ordered CdS0.5Se0.5 (Pmc2_1) by PBEsol → energy relative to the Cm order -2.545 meV/atom
TaVMoO8 (P1), P1 order with 80% unlike pairs by PBEsol → energy relative to the Cm order 2.687 meV/atom
Ga3P2As (Cc) by PET-OMat-S (machine-learned potential) → energy relative to the Cm order -2.855 meV/atom
ordered In0.5Ga0.25Al0.25N (P1), ordered P1 structure with 67% unlike-atom pairs by PBEsol → energy relative to the Cm order -0.032 meV/atom